DFT results

| compound | symmetry | case | theory | remark | formation energy [eV] |
|---|---|---|---|---|---|
| tetragonal Al<sub>2</sub>TaZn | P4/mmm, #123 | neutral point defect V<sub>Ta</sub>, vs. pure elements, 32 atoms/cell | GGA-PBEsol | - | -0.17 |
| rhombohedral As<sub>2</sub>Ga<sub>6</sub>InP<sub>5</sub> | R3m, #160 | neutral point defect V<sub>Ga</sub> (site 3 of 6), vs. pure elements, 42 atoms/cell | DFT-LDA | doubtful: it includes the strain energy of another functional's geometry | 2.08 |
| Al4As3Sb | P3m1 | neutral Li interstitial, 64-atom cell, from the pure elements | r²SCAN+D3(BJ)-ATM | - | 0.58 |
| La3Y3ScSe8 | R-3m | neutral Y vacancy, 30-atom cell, from the pure elements | GGA-PBEsol | doubtful | 2.27 |
| trigonal As<sub>2</sub>BaO<sub>8</sub>Ti | P-3, #147 | neutral point defect Ti<sub>As</sub>, vs. pure elements, 36 atoms/cell | r²SCAN | - | -2.82 |
| orthorhombic Mg<sub>5</sub>NiPt<sub>6</sub> | Immm, #71 | neutral point defect B<sub>i</sub>, vs. pure elements, 36 atoms/cell | PET-OMat-S (machine-learned potential) | - | -0.50 |
| monoclinic AsIn<sub>5</sub>Sb<sub>4</sub> | Cm, #8 | neutral point defect H<sub>i</sub>, vs. pure elements, 30 atoms/cell | GGA-PBEsol | doubtful | 0.84 |
| monoclinic BaIn<sub>8</sub>Mg<sub>4</sub> | C2/m, #12 | neutral point defect V<sub>In</sub> (site 1 of 4), vs. pure elements, 26 atoms/cell | GGA-PBEsol | - | 0.91 |